compound, symmetry, system, functional, remark, result
the reaction CuCl* → Cu* + Cl* on Al-terminated θ-CuAl2(001) precovered with 19.2 H per nm², -, 1.46 nm² cell, harmonic transition-state theory on r2SCAN+rVV10//rev-vdW-DF2, "the same calculation in rev-vdW-DF2 missed its lab check on clean surfaces' barriers; the surface itself rearranges; the barrier may be too high, as the path starts above the reactants' lowest state; the saddle has no imaginary mode on a rigid slab; the layer rearranges into a higher form than its reference, and a lower one may exist; the saddle is mainly another motion than the bond's breaking", "log10 of the reverse rate coefficient in s⁻¹ per surface site at 300 °C, for unit coverages of the reacting species 2.4"
gas-phase ligand exchange Ti(CH3)2Cp2 + Zn(C2H5)2 → Ti(C2H5)(CH3)Cp2 + Zn(C2H5)(CH3), -, -, PBE0-D3(BJ)//ωB97X-D3(BJ), not checked against measurements, enthalpy of reaction at 298 K -6.9 kJ/mol
free-standing (001) slab of monoclinic (P21/c) ZrO₂ with 6 cation layers, -, "2×1 cell, bare, doped with 1 Be for Zr and 1 O vacancy per 54 Å² cell, dopants in the outermost cation layer", LDA on r2SCAN+rVV10 geometries, the same calculation in r2SCAN+rVV10 missed its lab check; the doped film is only metastable with the dopants in the middle, "energy change on moving Be from the film's middle to the site, negative if favorable -1.841 eV per Be"
"GaN with dual cation substitution by Be (16.7%) and Hf (16.7%) in the layered-hexagonal (h-BN-type) phase, layers held planar", -, "stress-free, one quasi-random Ga32Be8Hf8N48 cell", r2SCAN+rVV10, -, cell volume per cation 22.30 Å3; unit-cell c/a ratio 1.437
gaseous Mn(iPr-amd)2, -, "name: bis(N,N'-diisopropylacetamidinato)manganese", binary-encounter-Bethe (BEB) theory on G0W0 levels//ωB97X-D3(BJ), not checked against measurements, total electron ionization cross section at 8 eV 0.308 Å²; total electron ionization cross section at 10 eV 1.42 Å²; total electron ionization cross section at 12 eV 3.26 Å²; total electron ionization cross section at 15 eV 9.22 Å²; total electron ionization cross section at 20 eV 22.4 Å²; total electron ionization cross section at 30 eV 41.2 Å²
amorphous InGaZnO_x (In/Ga/Zn molar ratio 10/1/1), -, "In atom (bonded to 5 O; 3.13 Å from the defect) at interstitial H (charge -1; as a hydroxyl; nearest metals In at 2.6 Å, In at 2.6 Å, In at 2.7 Å, In at 2.8 Å and In at 3.1 Å)", LAK on r2SCAN geometries, "such values missed their lab check, which had only other elements; a learned potential made the glass; it may ionize in a larger cell; metals trap two of the electrons, and in HSE06 such forms are almost never as stable as charge +1", C_Q(¹¹⁵In) -227 MHz
reaction Ti(C6H6)2* → Ti(cyclo[CCHCHCHCHCH])(C6H6)* + H* on Si-terminated C54-TiSi2(111) precovered with 5.5 I per nm², -, 1.82 nm² cell, harmonic transition-state theory on optB88-vdW//rev-vdW-DF2, "the same calculation in rev-vdW-DF2 missed its lab check on clean surfaces' barriers; the barrier may be too low, as DFT didn't follow the whole path; may be too fast, as any rise to the separated fragments isn't counted", decadic logarithm of the forward rate coefficient in s⁻¹ at 200 °C 3.8; decadic logarithm of the forward rate coefficient in s⁻¹ at 300 °C 5.3; decadic logarithm of the forward rate coefficient in s⁻¹ at 400 °C 6.3
HfZrO₄ (hafnium zirconate), "Pc, monoclinic", "pair made of lanthanum replacing hafnium and aluminum replacing zirconium, polar orthorhombic phase, Hf and Zr in alternate (001) planes, charge -1, spin 1/2, about C1 symmetry, nucleus: Hf with 7 O at 2.05 to 2.20 Å, 3.27 Å from the atom with the most spin", r2SCAN on HSE06 geometries, this charge is never the stable one, spin-up minus spin-down electron count in the atom's Voronoi cell -0.005 electrons
RhAl (rhodium aluminide), "Pm3̄m, cubic", "vacancy-assisted manganese migration, on Al's site, paired with a vacancy of Al", DFT (r2SCAN), not checked against measurements, solute–vacancy binding energy (positive = attractive) -0.08 eV
"Si(OH)₃-NHSi(NH₂)₃ + H₃O⁺ acid hydrolysis reaction in water (Si–N cleavage, silicon nitride cluster model)", -, "3 further explicit waters, etchant at 1 mol/L, associative path", ωB97M-V/SMD//B3LYP-D4, this method missed its lab check, electronic energy of the exit-channel complex relative to the separated-reactant asymptote -125.2 kJ/mol
P adatom defect in free-standing monolayer phosphorene, -, -, r2SCAN+rVV10, such values missed their lab check, E_CBM - E(1-/0) 0.03 eV
(101) surface of α-cristobalite SiO₂ with 4.9 Q³ silanols/nm², -, "gain peak (mostly the C-O stretch of CO bonded to Mo; the 2nd highest in wavenumber of 4 such) in the infrared difference spectrum (after less before, reacting groups only, field normal to the surface, 20 cm-1 line width) of the step Mo(CO)6 → Mo(CO)5* + CO, 1.6 nm² cell", r2SCAN+rVV10, such values missed their lab check in r2SCAN+rVV10; the product may have lower forms, vibrational frequency in the harmonic approximation 2017 cm⁻¹
"TiO₂(001) (anatase, hydroxylated, terminal OH at 4.7 nm⁻²)", -, "Al atom (bonded to 3 C, and to O of the surface) of intact adsorbed AlMe3, coverage 0.78 per nm²", PBEsol ΔSCF on r2SCAN+rVV10 geometries, "not checked against measurements; the real surface's full reconstruction is left out; at best metastable, as a reacted form is lower", Al 2p3/2 CLS (ref. Al bonded to 3 C in TMAl gas) -2.01 eV
"S vacancy near the interface between amorphous Al₂O₃ and monolayer MoS₂, Al₂O₃ on top", -, "1.5 Å into the monolayer MoS2 from interface 1, at a site bonded to 3 Mo", HSE06+D3(BJ), one site in one model; this method missed its lab check, "vertical +1 → 0 transition level above the valence band maximum of monolayer MoS₂ 0.28 eV; lattice relaxation energy following the vertical +1 → 0 transition 0.17 eV; offset ΔQ of the potential energy minima in the configuration coordinate diagram, +1/0 1.7 amu^½ Å"
pre-reaction complex of the gas-phase protolysis ZrF₄ + H₂O₂ → Zr(OOH)F₃ + HF, -, singlet, r2SCAN-D4//ωB97X-D3(BJ), not checked against measurements, H − H(separated reactants) at 298 K -68.6 kJ/mol
GaN (gallium(III) nitride), -, "pair made of interstitial fluorine and lithium replacing gallium, net spin 0 μB at charge +1 and 1 μB at charge 0", hybrid DFT (HSE06), the same atoms are lower as another defect; the spin is unsure; may be a broken-symmetry spin state; such energies were too low in their lab check, vertical emission energy for radiative electron capture at charge state +1 2.05 eV; vertical photoionisation energy for hole release from charge state +1 1.16 eV
amorphous InGaZnO_x (In/Ga/Zn molar ratio 2/1/3), -, "O atom (bonded to 1 In, 1 Ga and 2 Zn; 3.13 Å from the defect) at an O vacancy holding two H (charge +2; as one H on metal and a hydroxyl; the missing O was bonded to 3 In and 1 Zn; nearest metals In at 2.0 Å, Zn at 2.3 Å, In at 2.4 Å, In at 2.8 Å and Zn at 2.8 Å)", HSE06 on r2SCAN geometries, such values missed their lab check; a learned potential made the glass, ¹⁷O quadrupole coupling C_Q (eQV_zz/h) 2.67 MHz
Si dangling bond (backed by three O) with added S near the interface of SiO2 on Si0.75Ge0.25(001) strained to Si, -, 3.6 Å into the amorphous SiO2 from interface 2, HISS, "one site in one model; the site was built around H, so may be tight; a lower structure may be missing; not checked against measurements", "detachment energy of sulfur as a free atom, with the charge state staying at 0 3.76 eV; detachment energy of sulfur as a free atom, with the charge state staying at -1 5.46 eV; S binding energy Eb (free-atom reference, EF at the Si₀.₇₅Ge₀.₂₅ VBM, positive = bound) 3.75 eV; S binding energy Eb (free-atom reference, positive if bound, EF at Si₀.₇₅Ge₀.₂₅ midgap) 4.05 eV; energy cost of removing the bound S as a free atom with EF at the conduction band edge of Si₀.₇₅Ge₀.₂₅ 4.64 eV"
gas-phase protolysis Si(CH3)(N(CH3)2)(NH2)2 + NH3 → Si(N(CH3)2)(NH2)3 + CH4, -, -, ωB97X-D3(BJ), -, Si–C interatomic distance for the bond that reacts in the first reactant 1.87 angstrom; Mayer bond order (MBO) of the reactive Si–C bond in the first reactant 1.13; atomic charge of Si in the first reactant from Hirshfeld population analysis 0.45 e; H–N interatomic distance for the bond undergoing reaction in the second reactant 1.01 angstrom; MBO of the reacting H–N bond in reactant 2 1.00
"Ge(100)-(2×1), with one H on each dimer atom", -, "etch step (*Ge)2(*GeH)Ge• + HF(g) → (*Ge)2(*GeH)GeF + H(g) (the dangling bond taking F from HF), 1.28 nm² cell", HSE06-D3(BJ)//r2SCAN+rVV10, "its k-points omit Γ, so the gap may be too wide", "calculated electronic band gap of the thin slab prior to the step, with surface states included 1.09 eV; E_HOMO (slab, before reaction, vs. vacuum) -5.12 eV; slab conduction band minimum (CBM) including surface states, relative to vacuum, before reaction -4.03 eV; calculated Eg (thin slab with surface states, after the step, any gaseous product desorbed) 1.75 eV; highest occupied energy level of the slab relative to vacuum after the reaction step and removal of any gaseous product -5.41 eV; lowest unoccupied energy level of the slab relative to vacuum after the reaction step and removal of any gaseous product -3.66 eV"
reaction Ru(chd)(CO)3* → Ru(chd)(CO)2* + CO* on Al-terminated RuAl(100) precovered with 6.2 CH3 per nm², -, "1.61 nm² cell, chd: 1,3-cyclohexadiene", optB88-vdW//rev-vdW-DF2, the same calculation in rev-vdW-DF2 missed its lab check on clean surfaces' barriers, "forward barrier Ea,fwd, referenced to the adsorbed reactant 1.84 eV; TS energy vs. gas-phase reactant 0.95 eV; ΔETS relative to the clean surface (gas-phase reference for both) 2.00 eV"
MoOCl₄* + H* → MoOCl₃* + HCl* on Si-terminated tetragonal MoSi₂(112) at a precoverage of 7.3 H/nm², -, 1.24 nm² cell, RPBE//rev-vdW-DF2, "the layer rearranges into a higher form than its reference, and a lower one may exist; the surface itself rearranges; the barrier may be too low, as DFT didn't follow the whole path; DFT didn't follow the whole path; further bonds break past the saddle", activation energy Ea (reference: reactants adsorbed separately) 2.06 eV
non-crystalline In-Zn oxide of metal composition In:Zn = 1:2, -, "O atom (bonded to 2 In and 2 Zn; 3.85 Å from the defect) at interstitial H (charge -1; as a hydroxyl; nearest metals Zn at 2.3 Å, Zn at 2.4 Å, In at 2.8 Å, Zn at 3.0 Å and In at 3.0 Å)", DFT (r2SCAN), "not checked against measurements; a learned potential made the glass; it may ionize in a larger cell; metals trap two of the electrons, and in HSE06 such forms are almost never as stable as charge +1; without the cell's charged background, about 0.2 eV higher per unit of positive charge; with the core hole its sign may differ", initial-state ΔBE(O 1s) vs. the O mean in the defect-free film -0.10 eV; change in the atom's initial-state O 1s binding energy on introducing the defect 0.04 eV
interstitial O near the interface of SiO2 on Si(111), -, "2.9 Å into the amorphous SiO2 from interface 1, bonded to 1 O + 1 Si at charge 0, bonded to 2 Si at charge -2", HISS, one site in one model; includes a wider rearrangement of the stack; the same calculation in HSE06 missed its lab check, effective correlation energy U for defect charge q = -1 -0.73 eV
a bilayer of GaSe-type Ga2SeTe (Se-Ga-Ga-Te from the bottom) on GaSe-type Ga2SeTe (Te-Ga-Ga-Se from the bottom) midway between AbbA BaaB and AbbA CbbC stacking, -, "sites lettered from the bottom, anions in capitals", DFT (LDA), not checked against measurements, energy difference from the AbbA BaaB stacking 13.38 meV per unit cell; vdW gap d_vdW (atomic plane to atomic plane) 3.168 angstrom
slab of hexagonal wurtzite AlN(0001) in contact on both sides with the (0001) surface of short-circuited ruthenium electrodes, -, "8 cation planes thick, hcp Ru strained to fit the film, abrupt single-domain model, with 2/3 N added for each outermost cation at its top interface, polarized away from the top interface, at the interface that the polarization points away from", r2SCAN+rVV10, not checked against measurements, surface density of contacts between the film's N and the electrode's Ru 28.0 per nm²; min. contact length (film N to electrode Ru) 2.01 angstrom; average N(film)–Ru(electrode) bond length 2.08 angstrom
pristine IrO₂(110) surface, -, "etch step *Ir + *OH + HF(g) → *Ir-F + H2O(g) (HF turning OH into H2O; once the site has reacted with 1 HF), 1.20 nm² cell", r2SCAN+rVV10, not checked against measurements; a better way to the gas may need less; a structure isn't fully relaxed; other bonds change too; the saddle covers only part of the step, "overall energy barrier, desorption included (largest energy rise from any state to any later state) 2.71 eV"
isolated slab of 5 cation layers cleaved from bulk Fm-3m fluorite CeO₂ parallel to (111), -, with 5 HF taken up on each face per 51 Å² cell, r2SCAN on r2SCAN+rVV10 geometries, not checked against measurements, "surface energy σ (mean of both faces, relative to the crystal and free HF at 0 K) -1.04 J/m^2; film energy relative to the bulk cubic (fluorite, Fm-3m) phase and free HF molecules at 0 K -330.8 meV per cation; binding energy per adsorbed HF relative to the pristine film (negative for favorable binding) -1.198 eV"
the aqueous oxidation of the Si-H bond of Si(OSiH3)(SiH3)2-H (a cluster model of silicon's native oxide) by H2O2 with NH3, -, "3 further explicit waters, etchant at 1 mol/L, its parts already together, multistep oxidation", ωB97M-V/SMD//B3LYP-D4, "this method missed its lab check; probably too high, as this functional overestimates saddles with a long O-O bond", "effective activation Gibbs energy at 25 °C (maximum rise above the lowest preceding minimum, reactants included) 82.5 kJ/mol; log10(k_Eyring/s⁻¹) per bond at 25 °C with 1 mol/L pre-associated etchant -1.7"
subsurface O_i in Ir(111), -, "the most weakly bound atom of an adsorbed layer of 15.5 O atoms/nm² (9 per cell), with the others left on the surface, most stable site up to 2.15 Å deep", rev-vdW-DF2, "metastable, as a structure with a displaced host atom lies lower", O height above the topmost atoms of the clean surface -0.53 angstrom; nearest-neighbor O–Ir distance 1.94 angstrom; d(O–O) to the nearest other atom of the adlayer 2.56 angstrom; QTAIM charge of O -0.88 e
Pca2_1 HfO₂ (100) slab in vacuum (6 cation layers), -, "polar axis c, 1×2 cell, bare, doped with 1 Ca for Hf and 1 O vacancy per 51 Å² cell, dopants in the second cation layer", LDA on r2SCAN+rVV10 geometries, not checked against measurements; includes a move of the O vacancy to the surface, E_sol per Ca (rocksalt CaO → monoclinic HfO₂) 0.288 eV per Ca; doping-induced change in the vacuum level difference (dopant-side surface minus opposite surface) -0.17 eV
"As dangling bond with one As, one Ga and one In back-bond near the Al₂O₃/As-terminated In₀.₅Ga₀.₅As(001) interface", -, "1.4 Å into the In0.5Ga0.5As from interface 2, the lower As-terminated (001) face of In0.5Ga0.5As against Al2O3, total charge 0, reaction: As-H + HF → As-F + H2", HISS, one path at one site in one model; an end point may not be fully relaxed; not checked against measurements, reaction energy ΔEr with non-interacting reactants and non-interacting products 0.50 eV